Compound & Space group & Method & Remark & Result \\
\hline
ordered In$_{0.75}$Ga$_{0.25}$ & Cmmm & PET-OMat-S (machine-learned potential) & - & shear modulus (VRH average) 7.53 GPa; Hill-averaged Young's modulus 21.12 GPa \\
Li1 Nb1 Se3 & P4mm & MACE-MPA-0 (machine-learned potential) & - & shear modulus (VRH average) 8.00 GPa; Hill-averaged Young's modulus 20.41 GPa; elastic stiffness c11 49.73 GPa; elastic stiffness c12 1.99 GPa; elastic stiffness c13 9.47 GPa; elastic stiffness c33 14.23 GPa \\
Ca1 In10 Rh2 Zr1 & Pmmm & PET-MAD-S 1.6 (machine-learned potential) & - & shear modulus (VRH average) 33.49 GPa; Hill-averaged Young's modulus 86.25 GPa \\
Ge4 Pb1 Si2 Zr1 & Pm & SevenNet-l3i5 (machine-learned potential) & doubtful: it relaxed to a cell whose proportions differ from the given one's by over 8% & shear modulus (VRH average) 16.60 GPa; Hill-averaged Young's modulus 45.02 GPa; Poisson's ratio (Hill) 0.356; longitudinal acoustic velocity (polycrystalline average) 3.588 km s⁻¹; transverse sound velocity v$_t$ of the polycrystalline aggregate 1.695 km s⁻¹; elastic Debye temperature θ$_D$ 199.2 K \\